Computed values

r2SCAN predicts that K2HfTe3O12 in R-3m has a magnitude of C_Q(Hf) of 637 MHz, a position of the highest-frequency peak in the hafnium NQR spectrum of 137 MHz, a tellurium electric field gradient (V_zz) of -17.7 ×10²¹ V/m² and an EFG asymmetry (Te) of 0.27.
r2SCAN predicts that PrCo2Ge2 in I4/mmm has a magnitude of C_Q(Ge) of 45.1 MHz and a position of the highest-frequency peak in the germanium NQR spectrum of 7.51 MHz.
r2SCAN predicts that trigonal HfNiAuAl in No. 164 has a magnitude of C_Q(Ni) of 6.53 MHz and a position of the highest-frequency peak in the nickel NQR spectrum of 3.27 MHz.
r2SCAN+rVV10 predicts that monoclinic CsLiBaI4 in No. 11 has a magnitude of C_Q(Li) of 0.026 MHz, a position of the highest-frequency peak in the lithium NQR spectrum of 0.013 MHz, a barium electric field gradient (V_zz) of -5.68 ×10²¹ V/m², an EFG asymmetry (Ba) of 0.98, a magnitude of C_Q(Ba) of 32.4 MHz and a position of the highest-frequency peak in the barium NQR spectrum of 18.6 MHz.
r2SCAN+rVV10 predicts that tetragonal Cs2ThI2Br4 in No. 139 has a magnitude of C_Q(Th) of 1030 MHz, a position of the highest-frequency peak in the thorium NQR spectrum of 309 MHz, an iodine electric field gradient (V_zz) of 5.66 ×10²¹ V/m², an EFG asymmetry (I) of 0.00, a magnitude of C_Q(I) of 94.1 MHz and a position of the highest-frequency peak in the iodine NQR spectrum of 28.2 MHz.
r2SCAN+rVV10 predicts that monoclinic KCaSnCl5 in No. 15 has a magnitude of C_Q(Ca) of 1.59 MHz, a position of the highest-frequency peak in the calcium NQR spectrum of 0.305 MHz, a tin electric field gradient (V_zz) of -6.84 ×10²¹ V/m² and an EFG asymmetry (Sn) of 0.87.
r2SCAN gives hexagonal Zr2CuGa3 in No. 194 a magnitude of C_Q(Cu) of 12.8 MHz, a position of the highest-frequency peak in the copper NQR spectrum of 6.38 MHz, a gallium electric field gradient (V_zz) of 5.76 ×10²¹ V/m², an EFG asymmetry (Ga) of 0.79, a magnitude of C_Q(Ga) of 23.8 MHz and a position of the highest-frequency peak in the gallium NQR spectrum of 13.1 MHz.
r2SCAN+U+rVV10 predicts that tetragonal Cs3Mn2Br2Cl5 in No. 139 has a magnitude of C_Q(Br) of 95.9 MHz and a position of the highest-frequency peak in the bromine NQR spectrum of 47.9 MHz.